{"compound": "aqueous [Al(NO3)(OH)(H2O)4]⁺", "system": "octahedral, singlet, ligand bound by 1 O; ligand, in any protonation state: nitrate", "method": "ωB97M-V/SMD//B3LYP-D4 with no outer waters", "energy of the highest occupied molecular orbital [eV]": -10.958, "lowest unoccupied molecular orbital (LUMO) energy (state may be diffuse) [eV]": 0.402, "Gibbs energy of solvation in a continuum solvent [kJ mol⁻¹]": -419.8, "dipole moment in the center-of-mass frame [D]": 18.22}
{"compound": "[Co(C3H5O3)(H2O)5]+ (solvent: water)", "system": "octahedral, quartet, ligand bound by 1 carboxyl O, protonated at alcohol O; ligand, in any protonation state: L-lactate", "method": "ωB97M-V/SMD//B3LYP-D4 with no outer waters", "energy of the highest occupied molecular orbital [eV]": -10.090, "lowest unoccupied molecular orbital (LUMO) energy (state may be diffuse) [eV]": 0.459, "Gibbs energy of solvation in a continuum solvent [kJ mol⁻¹]": -388.0, "dipole moment in the center-of-mass frame [D]": 17.50}